A surface Hf atom (bonded to 6 O and H; 1.0 Å below the adsorbate-free surface's top heavy atom) beside reacted SiHMe3 (split into C3H9Si (on Hf and O) and H (on Hf)) on bare monoclinic HfO2(001) (coverage 0.95 per nm²) was studied in PBEsol ΔSCF on r2SCAN+rVV10 geometries (remark: its lab check passed, but had no case like this; the surface is metastable, as it has a lower form; its calibration, in a metal, may not carry over; other products may be lower; less sure for a transition metal in a compound), where its E$_B$(Hf 4f7/2) (adsorbate-free surface E$_{vac}$ = 0, calibrated to one experimental line) equals 21.52 eV.